Relaxed structures from a DFT study of these cases:
- an O vacancy with added Se near the interface of amorphous Al2O3 on amorphous InGaZnO4
- an O vacancy near the interface of amorphous Al2O3 on amorphous InGaZnO4

They can include metastable forms and reference structures, such as a clean host or a free molecule. Learned potentials proposed many of the starting structures, and made any amorphous part.

A periodic cell (Al52Ga20In20O157SeZn20, charge +5, net moment 1 μB), relaxed in r2SCAN:
270
Lattice="11 0 0 0 11 0 0 0 25.6374" pbc="T T T"
Ga 8.263 3.699 0.05
O 7.56 9.426 0.233
O 0.308 9.957 0.206
In 2.581 3.965 0.452
O 5.709 7.136 0.625
Zn 3.509 0.6 0.706
Zn 6.853 0.127 0.783
In 9.422 9.152 1.046
O 5.802 3.215 1.139
O 8.999 5.22 1.097
Ga 5.694 5.266 1.057
In 3.612 7.499 1.098
O 1.45 7.771 1.187
In 0.022 6.196 1.251
O 3.847 5.362 1.372
Zn 0.042 2.979 1.546
O 9.074 3.029 1.608
O 0.255 1.054 1.655
O 3.025 2.241 1.69
O 3.3 9.95 1.714
Zn 1.438 9.698 1.812
O 0.878 4.53 2.267
O 5.774 0.325 2.45
O 8.693 10.705 2.389
O 9.607 7.551 2.536
Ga 5.773 2.173 2.569
O 6.405 5.593 2.841
Ga 10.286 0.37 3.025
Zn 8.411 5.87 2.952
O 4.298 7.771 3.101
O 0.31 9.795 3.447
Ga 2.855 2.115 3.482
Zn 8.855 2.982 3.545
In 4.208 9.96 3.574
O 7.159 2.19 3.793
O 1.014 6.783 3.77
O 4.609 2.775 3.905
Zn 4.941 4.797 3.904
Ga 1.309 4.942 4.03
Ga 10.669 8.032 3.976
In 7.304 10.97 4.105
O 9.378 4.656 4.258
Zn 2.848 7.199 4.259
In 6.015 7.409 4.294
O 10.073 1.553 4.422
O 1.656 3.094 4.402
O 2.901 0.533 4.459
O 3.195 5.28 4.604
O 5.932 9.482 4.61
O 7.912 6.991 4.984
Zn 1.451 10.2 4.999
O 2.891 8.935 5.113
Ga 5.843 2.575 5.449
O 8.731 10.072 5.36
O 6.195 4.401 5.504
Zn 0.185 2.951 5.642
O 10.649 8.218 5.786
In 8.293 5.101 5.944
O 6.724 1.053 5.951
O 0.867 4.943 5.998
O 5.028 6.942 6.13
In 9.685 0.578 6.351
In 2.843 4.167 6.421
Zn 2.939 1.013 6.508
O 4.285 2.494 6.595
In 8.638 8.304 6.551
Zn 0.292 6.612 6.721
O 0.684 10.815 6.67
In 3.858 8.428 6.899
O 9.834 2.618 7.033
O 1.665 2.478 7.113
Zn 5.678 5.48 7.28
O 4.134 10.583 7.292
O 9.395 6.393 7.374
O 1.746 7.791 7.585
In 6.365 10.918 7.613
O 7.472 4.445 7.778
O 7.056 8.932 7.776
Ga 0.778 9.376 7.806
O 8.477 0.461 8.097
O 4.054 4.611 8.121
In 8.126 2.581 8.465
Ga 4.483 2.76 8.521
O 6.127 1.903 8.638
In 0.329 2.946 8.639
O 10.127 9.114 8.656
Zn 8.557 5.558 8.979
O 4.146 8.479 9.021
O 6.003 6.252 9.158
Ga 3.847 10.42 9.17
O 1.929 9.917 9.265
O 3.417 1.348 9.45
Zn 2.302 7.795 9.542
O 9.551 3.818 9.595
In 6.256 8.28 9.579
O 5.682 10.45 9.789
O 10.824 1.302 9.922
In 9.318 10.831 9.902
O 1.76 3.671 9.993
Ga 4.755 5.32 10.114
Ga 10.053 7.909 10.115
Zn 1.539 0.485 10.227
O 8.405 7.072 10.212
O 0.597 6.973 10.294
O 4.683 3.483 10.374
Zn 6.142 1.296 10.538
O 8.084 1.471 10.588
O 3.258 6.412 10.665
Ga 3.098 2.687 11.005
In 1.477 5.324 11.195
O 9.869 9.355 11.322
In 9.604 2.629 11.399
O 2.109 1.341 11.827
Zn 7.456 6.48 11.843
O 3.312 9.296 11.838
O 5.507 5.984 11.858
Ga 4.258 7.565 11.896
O 5.899 8.552 11.938
O 5.136 1.23 12.177
O 10.938 4.147 12.172
Zn 4.944 10.333 12.327
O 8.352 4.688 12.443
O 2.914 4.046 12.467
O 10.082 1.155 12.813
Ga 9.835 8.794 13.086
Ga 0.89 1.039 13.151
O 8.251 7.743 13.197
Zn 4.355 5.226 13.329
Ga 2.257 8.98 13.342
Se 9.963 4.982 13.4
O 0.573 7.987 13.382
O 3.373 7.206 13.474
Ga 5.828 1.992 13.66
O 5.655 3.832 13.691
Ga 6.679 8.506 13.782
O 7.696 2.348 13.931
Al 2.073 3.702 13.948
Al 7.376 4.103 13.858
O 6.206 10.26 14.045
O 1.378 10.528 13.979
O 1.021 2.426 14.307
O 1.274 5.222 14.283
O 9.518 9.857 14.536
In 9.114 0.958 14.733
Al 0.705 6.841 14.746
O 7.403 5.497 14.948
O 3.151 9.199 15.039
O 5.752 7.613 15.216
O 5.198 1.473 15.339
O 4.104 5.699 15.362
Al 3.694 7.511 15.378
O 2.964 3.467 15.562
O 10.16 7.095 15.558
Al 1.942 10.322 15.742
Al 6.071 10.942 15.681
Al 5.791 5.708 15.87
O 1.986 6.934 15.92
Al 9.837 8.88 16.007
Al 2.277 5.133 16.106
Al 8.543 6.434 16.091
O 7.734 0.247 16.208
O 10.309 1.923 16.196
Al 1.097 2.388 16.16
O 2.119 0.968 16.301
O 8.19 8.225 16.323
Al 4.476 2.776 16.387
O 0.43 9.563 16.426
O 0.581 4.133 16.593
O 5.714 4.062 16.699
O 5.479 9.738 16.793
Al 6.52 8.245 16.942
Al 9.782 3.447 16.977
O 8.858 4.965 17.022
O 8.019 2.677 17.302
O 6.744 6.367 17.303
O 4.045 7.628 17.318
Al 7.245 4.197 17.62
O 2.681 10.083 17.627
Al 7.867 1.02 17.813
O 2.591 5.148 17.843
O 4.175 1.94 17.892
Al 4.178 9.282 17.896
O 1.387 2.412 18.147
Al 2.548 0.962 18.179
Al 0.934 9.47 18.159
Al 2.79 6.822 18.34
Al 1.153 4.24 18.543
O 1.387 7.833 18.602
O 10.191 8.966 18.649
O 6.418 0.452 18.652
O 10.135 3.333 18.735
O 6.779 8.466 18.706
O 9.327 0.677 18.758
O 0.854 0.099 18.938
O 0.056 5.594 18.937
Al 10.847 1.693 18.982
Al 7.216 6.746 19.144
O 7.462 4.655 19.315
O 8.94 6.715 19.345
Al 10.707 7.308 19.321
Al 5.046 1.434 19.439
Al 9.42 4.934 19.435
O 4.559 9.272 19.651
Al 9.475 10.174 19.715
Al 6.372 9.897 19.841
O 3.362 0.741 19.853
O 3.505 6.675 19.944
O 1.91 4.155 20.275
O 5.965 6.327 20.323
O 5.924 2.742 20.392
O 7.979 10.131 20.558
O 0.447 1.806 20.65
Al 0.967 0.071 20.843
Al 6.101 4.565 20.76
Al 4.856 7.681 20.771
O 5.565 0.278 20.924
O 2.05 9.654 20.865
Al 2.962 5.396 21.017
O 0.101 7.364 21.043
Al 3.748 10.333 21.013
O 9.709 4.666 21.157
O 10.418 10.286 21.156
Al 1.372 2.983 21.5
O 6.225 8.696 21.46
O 4.381 4.5 21.619
Al 6.498 1.621 21.735
Al 1.666 8.084 21.799
Al 0.136 5.72 21.925
O 3.652 8.271 22.006
O 1.925 6.256 22.138
O 8.184 2.135 22.214
Al 7.615 9.491 22.169
O 7.138 4.724 22.272
O 2.743 2.341 22.449
Al 8.714 3.871 22.37
O 1.025 0.293 22.646
O 0.632 4.018 22.655
O 3.876 10.861 22.817
Al 4.14 3.303 22.904
Al 10.608 10.12 22.938
O 9.072 8.972 23.037
O 7.071 -0.001 23.131
O 5.591 2.286 23.126
Al 2.487 0.807 23.346
O 0.756 8.726 23.315
O 10.192 5.964 23.392
O 5.061 6.426 23.532
Al 4.167 7.886 23.634
Al 6.592 5.708 23.656
Al 8.394 1.219 23.77
Al 5.354 10.776 23.794
Al 9.382 7.403 23.86
O 9.251 3.671 24.086
O 9.915 0.412 24.171
O 7.652 7.055 24.198
O 5.414 9.067 24.24
Al 0.01 4.193 24.272
O 4.055 3.432 24.667
O 2.881 8.064 24.804
O 2.127 0.678 25.018
Al 5.684 2.588 25.023
O 6.66 4.568 25.054
Al 1.085 8.383 25.053
O 7.506 1.908 25.173
Al 6.603 8.141 25.173
O 5.203 0.758 25.287
O 0.43 2.687 25.258
O 1.053 5.208 25.303
Al 0.372 0.833 25.42
O 10.268 7.683 25.381

A periodic cell (Al52Ga20In20O157SeZn20, charge +6), relaxed in r2SCAN:
270
Lattice="11 0 0 0 11 0 0 0 25.6374" pbc="T T T"
Ga 8.306 3.711 0.12
O 7.555 9.442 0.245
O 0.292 9.934 0.209
In 2.579 3.963 0.489
O 5.68 7.132 0.623
Zn 3.526 0.576 0.716
Zn 6.903 0.179 0.792
Ga 5.688 5.255 1.067
O 8.983 5.265 1.075
In 3.577 7.492 1.13
In 9.408 9.13 1.071
O 5.796 3.218 1.155
In 10.975 6.164 1.209
O 1.413 7.746 1.189
O 3.842 5.362 1.394
Zn 0.043 2.934 1.587
O 9.101 2.875 1.606
O 0.317 1.004 1.684
O 3.041 2.221 1.692
O 3.295 9.912 1.713
Zn 1.427 9.687 1.823
O 0.896 4.519 2.233
O 5.773 0.32 2.444
O 8.693 10.705 2.388
O 9.609 7.544 2.542
Ga 5.753 2.166 2.578
O 6.399 5.599 2.843
Zn 8.412 5.846 2.913
Ga 10.286 0.358 3.035
O 4.296 7.754 3.119
Ga 2.85 2.098 3.485
Zn 8.849 2.958 3.511
O 0.306 9.778 3.455
In 4.208 9.949 3.575
O 7.14 2.196 3.804
O 1.027 6.769 3.787
O 4.595 2.773 3.914
Zn 4.941 4.791 3.904
Ga 1.313 4.929 4.013
Ga 10.675 8.013 3.98
In 7.301 10.97 4.11
O 9.364 4.636 4.229
Zn 2.858 7.183 4.293
In 6.026 7.405 4.301
O 10.066 1.545 4.424
O 1.627 3.08 4.369
O 2.902 0.52 4.461
O 3.193 5.261 4.6
O 5.933 9.477 4.61
O 7.92 6.985 4.989
Zn 1.448 10.19 5.003
O 2.892 8.927 5.116
Ga 5.846 2.572 5.448
O 8.734 10.066 5.355
O 6.195 4.404 5.504
Zn 0.185 2.942 5.637
O 10.656 8.209 5.789
In 8.307 5.095 5.93
O 6.728 1.051 5.956
O 0.867 4.932 5.993
O 5.016 6.934 6.124
In 9.685 0.572 6.351
In 2.843 4.169 6.429
Zn 2.946 1.01 6.509
O 4.288 2.497 6.597
In 8.646 8.301 6.55
Zn 0.301 6.604 6.721
O 0.685 10.813 6.672
In 3.864 8.43 6.905
O 9.835 2.617 7.03
O 1.668 2.475 7.102
Zn 5.686 5.478 7.272
O 4.139 10.582 7.294
O 9.402 6.384 7.371
O 1.753 7.789 7.587
In 6.369 10.918 7.614
O 7.478 4.445 7.764
O 7.057 8.93 7.768
Ga 0.783 9.373 7.806
O 8.479 0.459 8.096
O 4.062 4.616 8.123
In 8.13 2.58 8.46
Ga 4.49 2.762 8.52
O 6.133 1.906 8.637
In 0.331 2.948 8.626
O 10.131 9.112 8.655
Zn 8.549 5.562 8.972
O 4.156 8.48 9.024
O 6.019 6.25 9.149
Ga 3.852 10.423 9.173
O 1.935 9.918 9.265
O 3.422 1.351 9.449
Zn 2.308 7.804 9.543
O 9.551 3.824 9.592
In 6.264 8.283 9.57
O 5.687 10.451 9.795
O 10.829 1.307 9.918
In 9.324 10.83 9.898
O 1.759 3.67 9.986
Ga 4.761 5.324 10.102
Ga 10.06 7.911 10.114
Zn 1.546 0.491 10.22
O 8.411 7.075 10.209
O 0.606 6.982 10.3
O 4.688 3.489 10.374
Zn 6.152 1.301 10.535
O 8.093 1.471 10.587
O 3.27 6.42 10.661
Ga 3.104 2.692 10.998
In 1.491 5.329 11.175
O 9.877 9.358 11.322
In 9.621 2.627 11.382
O 2.113 1.352 11.822
Zn 7.451 6.51 11.837
O 3.329 9.304 11.832
O 5.516 5.99 11.851
Ga 4.27 7.574 11.891
O 5.917 8.554 11.942
O 5.143 1.241 12.172
O 10.934 4.172 12.175
Zn 4.965 10.341 12.312
O 2.912 4.062 12.46
O 8.359 4.715 12.459
O 10.09 1.169 12.81
Ga 0.898 1.057 13.147
Ga 9.848 8.807 13.085
O 8.267 7.746 13.207
Zn 4.354 5.243 13.319
Ga 2.269 8.996 13.333
Se 9.96 5.014 13.38
O 0.587 8.001 13.394
O 3.393 7.219 13.477
Ga 5.834 2.008 13.648
O 5.65 3.851 13.702
Ga 6.695 8.52 13.782
O 7.701 2.372 13.926
Al 2.076 3.721 13.944
Al 7.369 4.122 13.864
O 6.223 10.272 14.043
O 1.386 10.543 13.969
O 1.016 2.451 14.301
O 1.302 5.247 14.306
O 9.52 9.871 14.533
In 9.117 0.974 14.72
Al 0.728 6.865 14.766
O 7.419 5.505 14.966
O 3.163 9.22 15.033
O 5.765 7.626 15.222
O 5.209 1.488 15.328
O 4.109 5.72 15.372
Al 3.714 7.537 15.372
O 2.972 3.482 15.553
O 10.176 7.112 15.567
Al 1.951 10.344 15.724
Al 6.083 10.961 15.673
Al 5.798 5.729 15.873
O 2.006 6.963 15.947
Al 9.842 8.901 16.004
Al 1.091 2.405 16.149
Al 2.313 5.155 16.091
Al 8.56 6.452 16.093
O 7.745 0.275 16.205
O 10.304 1.943 16.193
O 2.12 0.989 16.291
O 8.2 8.237 16.334
Al 4.491 2.799 16.364
O 0.441 9.583 16.414
O 0.578 4.149 16.602
O 5.722 4.084 16.699
O 5.495 9.762 16.796
Al 6.526 8.261 16.945
Al 9.782 3.465 16.979
O 8.876 5 17.057
O 8.025 2.713 17.314
O 6.745 6.381 17.319
O 4.064 7.658 17.318
Al 7.245 4.235 17.625
O 2.692 10.11 17.624
Al 7.88 1.049 17.806
O 2.59 5.163 17.839
O 4.19 1.968 17.87
Al 4.19 9.311 17.893
O 1.389 2.42 18.143
Al 0.942 9.499 18.14
Al 2.564 0.992 18.157
Al 2.789 6.848 18.304
Al 1.152 4.245 18.521
O 1.388 7.861 18.602
O 10.189 8.986 18.627
O 6.431 0.486 18.65
O 10.152 3.354 18.738
O 6.78 8.486 18.715
O 9.335 0.698 18.759
O 0.862 0.107 18.946
Al 10.857 1.706 18.983
O 0.068 5.614 18.962
Al 7.216 6.767 19.154
O 7.464 4.694 19.325
Al 10.706 7.338 19.284
Al 5.067 1.49 19.416
Al 9.412 4.944 19.432
O 8.951 6.74 19.366
O 4.559 9.313 19.657
Al 9.479 10.191 19.709
O 3.371 0.81 19.835
Al 6.379 9.931 19.833
O 3.505 6.696 19.915
O 1.907 4.152 20.263
O 5.965 6.362 20.345
O 5.928 2.787 20.398
O 7.985 10.147 20.56
O 0.447 1.807 20.657
Al 0.98 0.074 20.84
Al 6.111 4.599 20.781
Al 4.842 7.717 20.765
O 5.568 0.326 20.911
O 2.114 9.69 20.887
Al 2.965 5.401 20.967
O 0.133 7.382 21.02
Al 3.789 10.447 20.981
O 9.708 4.658 21.148
O 10.445 10.253 21.142
Al 1.377 2.984 21.5
O 6.195 8.743 21.471
O 4.369 4.535 21.635
Al 6.497 1.662 21.748
Al 1.711 8.127 21.816
Al 0.095 5.699 21.926
O 3.63 8.166 22.045
O 1.87 6.254 22.063
O 8.184 2.161 22.233
Al 7.6 9.522 22.172
O 7.147 4.752 22.291
Al 8.723 3.897 22.404
O 2.741 2.35 22.467
O 1.028 0.299 22.643
O 0.619 4.018 22.658
O 3.892 10.866 22.802
Al 4.131 3.33 22.929
Al 10.603 10.131 22.937
O 9.061 9 23.026
O 7.06 0.021 23.133
O 5.591 2.33 23.131
O 10.098 6.013 23.316
O 0.761 8.735 23.306
Al 2.495 0.799 23.353
O 5.042 6.383 23.609
Al 6.602 5.703 23.699
Al 4.165 7.862 23.677
Al 8.398 1.236 23.786
Al 5.354 10.775 23.81
Al 9.333 7.436 23.858
O 9.278 3.662 24.117
O 9.921 0.414 24.17
O 7.618 7.087 24.209
Al 0.047 4.069 24.3
O 5.396 9.063 24.253
O 4.049 3.447 24.688
O 2.858 8.036 24.817
O 2.142 0.614 25.02
Al 5.693 2.606 25.036
O 6.681 4.556 25.078
Al 1.069 8.372 25.059
O 7.507 1.91 25.188
Al 6.588 8.163 25.205
O 5.203 0.77 25.285
O 0.473 2.625 25.285
O 1.031 5.175 25.269
Al 0.393 0.788 25.444
O 10.255 7.689 25.354

A periodic cell (Al52Ga20In20O157SeZn20, charge +4), relaxed in r2SCAN:
270
Lattice="11 0 0 0 11 0 0 0 25.6374" pbc="T T T"
O 7.546 9.474 0.247
O 0.269 9.916 0.232
Ga 8.3 3.725 0.304
In 2.579 3.958 0.501
Zn 6.975 0.262 0.723
Zn 3.566 0.548 0.703
O 5.668 7.18 0.659
In 9.393 9.097 1.041
Ga 5.701 5.301 1.059
O 8.959 5.309 1.081
In 3.561 7.492 1.124
O 5.857 3.25 1.169
In 10.927 6.142 1.163
O 1.385 7.719 1.185
O 3.849 5.361 1.402
O 9.109 2.65 1.608
Zn 0.01 2.921 1.637
O 0.432 0.985 1.74
O 3.13 2.209 1.69
O 3.287 9.899 1.717
Zn 1.419 9.658 1.835
O 0.921 4.516 2.207
O 5.791 0.316 2.412
O 8.719 10.663 2.402
O 9.608 7.556 2.543
Ga 5.717 2.157 2.559
O 6.396 5.613 2.856
Zn 8.425 5.837 2.906
Ga 10.294 0.366 3.012
O 4.274 7.749 3.126
Ga 2.837 2.082 3.467
Zn 8.821 2.956 3.47
O 0.311 9.772 3.474
In 4.215 9.938 3.564
O 7.108 2.198 3.805
O 1.014 6.762 3.823
O 4.58 2.769 3.918
Zn 4.93 4.781 3.881
Ga 1.319 4.925 3.992
Ga 10.672 8.02 3.978
In 7.309 10.967 4.078
O 9.377 4.603 4.251
Zn 2.845 7.184 4.303
In 6.023 7.392 4.276
O 10.061 1.521 4.433
O 1.616 3.07 4.351
O 2.912 0.516 4.463
O 3.189 5.253 4.605
O 5.942 9.47 4.591
O 7.913 6.973 4.992
Zn 1.454 10.199 5
O 2.894 8.933 5.133
Ga 5.857 2.565 5.424
O 8.699 10.053 5.376
O 6.184 4.399 5.502
Zn 0.142 2.955 5.597
O 10.649 8.209 5.799
In 8.287 5.078 5.922
O 6.737 1.046 5.955
O 0.863 4.908 5.995
O 5.03 6.938 6.123
In 9.683 0.556 6.339
In 2.839 4.143 6.412
Zn 2.957 1.001 6.498
In 8.632 8.281 6.544
O 4.299 2.483 6.596
Zn 0.29 6.584 6.693
O 0.681 10.8 6.676
In 3.867 8.419 6.904
O 9.836 2.6 7.032
O 1.67 2.454 7.089
Zn 5.676 5.466 7.261
O 4.151 10.574 7.297
O 9.395 6.371 7.368
O 1.75 7.763 7.586
In 6.376 10.906 7.604
O 7.469 4.431 7.77
O 7.061 8.923 7.786
Ga 0.773 9.345 7.785
O 8.482 0.449 8.098
O 4.053 4.604 8.119
In 8.131 2.569 8.448
Ga 4.495 2.752 8.511
O 6.134 1.889 8.643
In 0.335 2.935 8.61
O 10.133 9.1 8.662
Zn 8.554 5.547 8.966
O 4.151 8.469 9.027
O 6.006 6.244 9.148
Ga 3.852 10.411 9.17
O 1.933 9.903 9.252
O 3.422 1.342 9.444
Zn 2.299 7.789 9.538
O 9.555 3.809 9.582
In 6.26 8.27 9.579
O 5.679 10.44 9.808
O 10.831 1.298 9.913
In 9.328 10.821 9.894
O 1.756 3.662 9.984
Ga 4.751 5.314 10.095
Ga 10.053 7.899 10.118
Zn 1.544 0.477 10.205
O 8.406 7.06 10.211
O 0.599 6.97 10.308
O 4.687 3.479 10.368
Zn 6.155 1.29 10.537
O 8.095 1.455 10.594
O 3.259 6.407 10.661
Ga 3.1 2.682 10.99
In 1.48 5.314 11.189
O 9.867 9.349 11.324
In 9.619 2.622 11.38
O 2.114 1.334 11.81
O 5.508 5.985 11.849
Zn 7.458 6.482 11.846
O 3.318 9.297 11.834
Ga 4.26 7.564 11.891
O 5.903 8.55 11.946
O 5.145 1.234 12.177
O 10.933 4.147 12.161
Zn 4.957 10.336 12.305
O 8.352 4.694 12.443
O 2.924 4.044 12.458
O 10.096 1.16 12.81
Ga 0.905 1.046 13.143
Ga 9.838 8.798 13.089
O 8.253 7.751 13.2
Zn 4.363 5.231 13.323
Ga 2.266 8.986 13.342
Se 9.969 4.986 13.392
O 0.579 8.002 13.384
O 3.38 7.21 13.472
Ga 5.838 1.996 13.658
O 5.663 3.839 13.691
Ga 6.682 8.517 13.784
O 7.704 2.355 13.931
Al 2.084 3.718 13.942
Al 7.384 4.11 13.859
O 6.219 10.274 14.047
O 1.4 10.542 13.978
O 1.27 5.236 14.246
O 1.042 2.434 14.295
O 9.531 9.866 14.537
In 9.126 0.966 14.724
Al 0.706 6.846 14.739
O 7.418 5.505 14.949
O 3.16 9.202 15.039
O 5.759 7.622 15.215
O 5.209 1.485 15.339
O 4.114 5.709 15.361
Al 3.697 7.516 15.381
O 2.976 3.485 15.556
O 10.167 7.11 15.559
Al 1.965 10.34 15.741
Al 6.084 10.956 15.686
Al 5.803 5.725 15.865
O 1.989 6.933 15.91
Al 9.852 8.897 16.017
Al 1.117 2.402 16.15
Al 2.281 5.139 16.117
Al 8.548 6.454 16.1
O 7.749 0.264 16.204
O 10.326 1.938 16.177
O 2.147 0.99 16.292
O 8.199 8.246 16.324
Al 4.491 2.794 16.385
O 0.449 9.585 16.419
O 0.598 4.151 16.558
O 5.729 4.079 16.691
O 5.484 9.746 16.787
Al 6.531 8.26 16.944
Al 9.798 3.464 16.95
O 8.873 4.985 17.032
O 8.037 2.7 17.29
O 6.755 6.386 17.294
O 4.04 7.637 17.323
Al 7.251 4.213 17.622
O 2.7 10.11 17.621
Al 7.88 1.044 17.809
O 4.201 1.976 17.898
O 2.594 5.16 17.853
Al 4.187 9.292 17.899
O 1.407 2.438 18.131
Al 2.575 0.997 18.177
Al 0.949 9.501 18.154
Al 2.788 6.835 18.356
Al 1.143 4.26 18.549
O 6.426 0.482 18.628
O 1.397 7.868 18.597
O 10.198 9 18.63
O 9.343 0.703 18.749
O 10.176 3.36 18.698
O 6.765 8.48 18.707
O 0.871 0.124 18.929
O 0.058 5.642 18.864
Al 10.864 1.714 18.972
Al 7.21 6.76 19.156
O 7.468 4.698 19.305
O 8.941 6.754 19.318
Al 10.71 7.34 19.304
Al 9.425 4.97 19.367
Al 5.085 1.484 19.466
O 4.548 9.298 19.654
Al 9.479 10.2 19.714
Al 6.366 9.925 19.84
O 3.36 0.807 19.852
O 3.478 6.697 19.968
O 1.873 4.191 20.3
O 5.951 6.346 20.329
O 5.973 2.769 20.435
O 7.979 10.158 20.54
O 0.46 1.825 20.635
Al 0.981 0.09 20.839
Al 6.12 4.584 20.808
Al 4.845 7.708 20.792
O 5.562 0.322 20.888
O 2.081 9.687 20.871
O 0.107 7.392 21.027
Al 3.771 10.418 20.992
O 9.768 4.669 21.053
Al 2.939 5.423 21.052
O 10.428 10.31 21.15
Al 1.346 3.005 21.516
O 6.212 8.737 21.458
O 4.368 4.529 21.634
Al 6.58 1.626 21.828
Al 1.67 8.109 21.808
Al 0.075 5.742 21.912
O 3.624 8.228 22.037
O 1.859 6.244 22.177
Al 7.585 9.586 22.178
O 8.241 2.314 22.261
O 7.167 4.838 22.304
O 2.711 2.398 22.508
Al 8.823 4.144 22.453
O 1.029 0.334 22.633
O 0.527 3.998 22.677
O 3.886 10.905 22.789
Al 4.138 3.346 22.938
Al 10.594 10.174 22.947
O 6.989 0.084 23.033
O 9.046 9.043 23.041
O 5.605 2.377 23.139
O 9.809 5.899 23.187
O 0.746 8.761 23.303
Al 2.492 0.816 23.354
O 5.01 6.415 23.596
Al 6.567 5.751 23.713
Al 4.141 7.892 23.671
Al 9.274 7.429 23.814
Al 5.359 10.817 23.788
Al 8.687 1.676 23.877
O 9.991 0.512 24.215
O 9.324 3.502 24.203
O 7.568 7.145 24.219
O 5.363 9.106 24.261
Al 0.101 3.958 24.35
O 4.058 3.471 24.703
O 2.839 8.053 24.823
O 2.168 0.546 25.02
Al 5.721 2.644 25.025
Al 1.048 8.37 25.045
O 6.697 4.592 25.086
O 7.505 1.948 25.201
O 1.007 5.169 25.238
Al 6.55 8.211 25.22
O 5.214 0.806 25.273
O 10.257 7.657 25.281
O 0.607 2.597 25.357
Al 0.449 0.758 25.502
